DFT results

Calculations on Fe3Co2 (P4/mmm) with DFT (r2SCAN) (remark: metallic, and in good metals electrons carry most of the heat) yield a B/G of 1.84, a longitudinal sound velocity vL of 6.40 km/s, a transverse acoustic velocity of 3.60 km/s, a mean acoustic wave velocity of 4.00 km/s, a Debye temperature θD of 528 K and a minimal lattice thermal conductivity (k_min) of 1.5 W/(m K).
Calculations on Ce2Ni7P4 (Pmn21, #31) with DFT (r2SCAN) (remark: metallic, and in good metals electrons carry most of the heat) yield a B/G of 2.16, a longitudinal sound velocity vL of 5.63 km/s, a transverse acoustic velocity of 3.01 km/s, a mean acoustic wave velocity of 3.36 km/s, a Debye temperature θD of 419 K and a minimal lattice thermal conductivity (k_min) of 1.1 W/(m K).
With DFT (r2SCAN), we obtain for Y2Ru2Ga2C (C2/m, #12) (remark: metallic, and in good metals electrons carry most of the heat) a B/G of 2.09, a longitudinal sound velocity vL of 5.11 km/s, a transverse acoustic velocity of 2.76 km/s, a mean acoustic wave velocity of 3.08 km/s, a Debye temperature θD of 352 K and a minimal lattice thermal conductivity (k_min) of 0.87 W/(m K).
With DFT (r2SCAN), we obtain for Mg2NiCu5 (P4/mmm, #123) (remark: metallic, and in good metals electrons carry most of the heat) a B/G of 2.67, a longitudinal sound velocity vL of 5.05 km/s, a transverse acoustic velocity of 2.53 km/s, a mean acoustic wave velocity of 2.83 km/s, a Debye temperature θD of 362 K and a minimal lattice thermal conductivity (k_min) of 1.0 W/(m K).
With DFT (r2SCAN), we obtain for Sc3PS2 (P-3m1, #164) (remark: metallic, and in good metals electrons carry most of the heat) a B/G of 1.57, a longitudinal sound velocity vL of 7.34 km/s, a transverse acoustic velocity of 4.31 km/s, a mean acoustic wave velocity of 4.78 km/s, a Debye temperature θD of 542 K and a minimal lattice thermal conductivity (k_min) of 1.3 W/(m K).
With DFT (r2SCAN), we obtain for MgNiRh2 (P4/mmm, #123) (remark: metallic, and in good metals electrons carry most of the heat) a B/G of 2.41, a longitudinal sound velocity vL of 5.50 km/s, a transverse acoustic velocity of 2.84 km/s, a mean acoustic wave velocity of 3.18 km/s, a Debye temperature θD of 400 K and a minimal lattice thermal conductivity (k_min) of 1.1 W/(m K).
Calculations on Sc3Pt4Ge4 (Immm) with DFT (r2SCAN) (remark: metallic, and in good metals electrons carry most of the heat) yield a B/G of 2.33, a longitudinal sound velocity vL of 4.82 km/s, a transverse acoustic velocity of 2.52 km/s, a mean acoustic wave velocity of 2.82 km/s, a Debye temperature θD of 325 K and a minimal lattice thermal conductivity (k_min) of 0.83 W/(m K).
With DFT (r2SCAN), we obtain for Hf3ZrZn4 (P4/mmm) (remark: metallic, and in good metals electrons carry most of the heat) a B/G of 2.23, a longitudinal sound velocity vL of 4.36 km/s, a transverse acoustic velocity of 2.31 km/s, a mean acoustic wave velocity of 2.58 km/s, a Debye temperature θD of 295 K and a minimal lattice thermal conductivity (k_min) of 0.73 W/(m K).